Computed values

formula & system & method & remark & core-level Br 3d5/2 binding energy (from the Fermi level, calibrated to one measured line) [eV] \\
\hline
bare, unpassivated NiSi(010) (space group No. 62, Pnma setting, b shortest) & Br atom (in Br3Ti; bonded to Ti, and to Ni of the surface; one of 2 alike) of reacted TiBr4 (split into Br3Ti (on Ni and Si) and Br (on Si)), θ = 0.89 nm⁻² & r2SCAN ΔSCF on r2SCAN+rVV10 geometries & its lab check passed, but had no case like this; the thin slab distorts; the surface is metastable, as it has a lower form; other products may be lower & 68.94 \\